Computed values

SiO2/Si(001) interface, Si atom (bonded to 3 O at 1.63 to 1.65 Å and 1 B at 2.02 Å; bonded to the added B; 0.3 Å into the Si from the interface) at a Si dangling bond (backed by three Si, a model of the Pb1 centre) with B in place of the Si (charge -1; spin moment 1 μB; 1.0 Å into the Si from the interface) in a stack
functional: r2SCAN ΔSCF on HSE06 geometries
remark: atoms' shifts narrowly missed their lab check; one small model of the interface; the mean of any spin-split line; the frozen core made Si's shifts 12% too large in test molecules
core-level Si 2p binding-energy shift (relative to the mean line inside the Si without the defect): 1.45 eV

pre-reactive complex for gas-phase ligand exchange between WH2(O)Cl2 and AlH3 to form WH3(O)Cl and AlH2Cl, in the singlet electronic state
functional: PBE0-D3(BJ)//ωB97X-D3(BJ)
remark: not checked against measurements
enthalpy at 298 K relative to the separated reactants: -134.1 kJ/mol

second intermediate in the aqueous oxidation of the Si-H bond of SiH2(OH)-H by peracetic acid, 3 further explicit waters, etchant at 1 mol/L, multistep oxidation; at this point: adduct
functional: ωB97M-V/SMD//B3LYP-D4
Si-H Wiberg bond order (bond to the leaving group): 0.90
intrinsic atomic orbital charge on the central Si: 0.98 e
intrinsic atomic orbital charge on the leaving H: -0.18 e

reaction AlH(CH3)2* → Al(CH3)2* + H* on Al-terminated γ-TiAl(110) precovered with 3.7 CH3CH(CH3)O per nm², lateral cell area: 1.37 nm²
functional: optB88-vdW//rev-vdW-DF2
remark: this method puts whole depositions too far uphill; an adsorbed state may be short-lived; the layer rearranges into a higher form than its reference, and a lower one may exist; the search may have missed a lower arrangement of the layer
reaction energy (each species adsorbed separately): -0.82 eV

clean GaAs(001)-c(4×4)α surface, reaction H2S(g) → SH* + H* (dissociative adsorption; SH goes to the Ga atom and H to the As atom) at the two atoms of one dimer (bare Ga and bare As), at the center dimer of a dimer block, 1.28 nm² supercell
functional: r2SCAN+rVV10
remark: not checked against measurements
adsorption energy before reaction (negative if bound): -0.67 eV
reaction energy (from the separated reactants to the product): -0.77 eV

TiB2 (21-33) twin boundary (AlB2 type)
functional: r2SCAN + Landauer transport
remark: this method missed its lab check on pure metals' clean boundaries
specific resistance: 4.50 fΩ m²
mean electron reflection probability: 59.6 %
Landauer conductance per area: 0.1324 ×10¹⁵ S/m²

cubic boron nitride (space group #216), oxygen atom occupying a nitrogen lattice site next to a boron-site vacancy, charge 0, spin 1, about C3v symmetry, nucleus: B with 4 N at 1.56 Å, 2.88 Å from the atom with the most spin, mean of 6 alike
functional: hybrid DFT (HSE06)
remark: in a test radical the isotropic part was over 25% off the all-electron value
isotropic ¹¹B hyperfine coupling a: -0.96 MHz
axial ¹¹B hyperfine coupling b (A∥ = a + 2b): 0.37 MHz

single sodium adatom on the germanium (100)-(2×1) surface with one hydrogen atom bonded to every dimer atom
functional: rev-vdW-DF2
remark: the same calculation in r2SCAN+rVV10 missed its lab check on metal adatoms; it lies within the top layers, so is no ordinary adatom
adsorption energy from the free atom (negative if bound): -1.129 eV

the gas-phase protolysis IrH2F4 + H2 → IrH3F3 + HF
functional: PW6B95-D3(BJ)//ωB97X-D3(BJ)
remark: the same calculation in ωB97M-V missed its lab check on transition metals' reaction enthalpies; a species has a lower, rearranged form; strong spin-orbit coupling is left out; a species is a high-lying quartet, not what would really form
reaction enthalpy at 298 K: 61.8 kJ/mol

amorphous In-Ga oxide (In:Ga = 1:5), O atom (bonded to 1 In and 2 Ga; 3.96 Å from the defect) at an O vacancy with one H 2.8 Å away (charge -1; as H on metal; the missing O was bonded to 3 Ga; the metals nearest to the vacant site are Ga at 1.5 Å, Ga at 1.7 Å, Ga at 2.2 Å, Ga at 3.2 Å and Ga at 3.3 Å)
functional: DFT (r2SCAN)
remark: such values missed their lab check; a learned potential made the glass; metals trap two of the electrons, and in HSE06 such forms are almost never as stable as charge +1
quadrupole coupling C_Q of ¹⁷O: 4.34 MHz
field-gradient asymmetry η: 0.45

HZO (space group #7), lanthanum atom occupying a zirconium lattice site next to a tungsten atom occupying a hafnium lattice site, ordered alloy, ground-state structure in each charge state
functional: DD-r2SCAN
remark: the supercell may bias an open shell's anisotropy; not checked against measurements
slope of the formation energy with tensile biaxial strain in the (001) plane (charge 0): -178 meV/%
slope of the formation energy with tensile strain under uniaxial stress along [100] (charge 0): -41 meV/%

the reaction MoOCl3* → MoOCl2* + Cl* on Mo(110) precovered with 10.7 O per nm², 1.12 nm² cell
functional: r2SCAN+rVV10//rev-vdW-DF2
remark: the same calculation in rev-vdW-DF2 missed its lab check on clean surfaces' barriers; the layer has a lower arrangement that the search missed; the layer rearranges into a higher form than its reference, and a lower one may exist
energy of the transition state relative to the gas-phase reactant: -3.06 eV
energy of the transition state less that on the clean surface, both relative to the gas: 2.51 eV

reconstructed clean monoclinic HfO2(001) in which each replaced O then gave way to 2 F, at 11.4 per nm², recoil ejection of HfF from the surface, 20.23 eV outward normal kick, whole HfF moiety with shared ligands, anchored by 2 Hf-O, 4 Hf-F and 1 F-Hf bonds, Hf 1.22 Å below the highest atom, 1.06 nm² cell, 0 K, 1 trajectory
functional: r2SCAN molecular dynamics
remark: may be off, as the trajectory didn't conserve energy well
gain in potential energy (at 131.63 fs): 11.41 eV
gain in potential energy (at 159.53 fs): 12.18 eV
gain in potential energy (at 192.32 fs): 11.55 eV
gain in potential energy (at 231.48 fs): 14.53 eV
gain in potential energy (at 271.25 fs): 13.08 eV
gain in potential energy (at 310.25 fs): 14.76 eV

gaseous Ru(allyl)(cod), name: (allyl)(1,5-cyclooctadiene)ruthenium
functional: binary-encounter-Bethe (BEB) theory on G0W0 levels//ωB97X-D3(BJ)
remark: not checked against measurements
total electron-impact ionization cross section at 50 eV: 37.5 Å²
total electron-impact ionization cross section at 70 eV: 38.9 Å²
total electron-impact ionization cross section at 100 eV: 37.4 Å²
total electron-impact ionization cross section at 200 eV: 29.3 Å²
total electron-impact ionization cross section at 500 eV: 17.0 Å²
total electron-impact ionization cross section at 1000 eV: 10.3 Å²

theta-alumina, interstitial lanthanum atom, in the most stable geometry along its diffusion pathway
functional: DFT-PBEsol
remark: a rival form or path lies close; not checked against measurements
lowest principal value of the elastic dipole (positive if it expands the crystal) (charge +3, Fermi level at the valence band top): 22.9 eV
middle principal value of the elastic dipole (positive if it expands the crystal) (charge +3, Fermi level at the valence band top): 27.4 eV
highest principal value of the elastic dipole (positive if it expands the crystal) (charge +3, Fermi level at the valence band top): 44.0 eV

isolated Mg adatom on Pd(100)
functional: RPBE
remark: the same calculation in r2SCAN+rVV10 missed its lab check on metal adatoms; the slab's magnetism may be an artefact
adsorption energy from the free atom (negative if bound): -2.632 eV